DFT results

At the r2SCAN + T-matrix and Boltzmann transport level, zinc substituting for carbon (Zn$_\text{C}$) in 4H-silicon carbide (4H phase, h site of the C sublattice, +1 charge state, spin moment 3 μ$_B$, excluding scattering by free carriers, isotropic average) (remark: this method missed its lab check on dopants that give free carriers; the defect's scattering is probably a little low; leaves out scattering by the defect's spin or reorientation; rough, as it's largely extrapolated to long waves) shows a k$_L$ (300 K, defect conc. 1e21 cm⁻³) of 64.4 W/mK.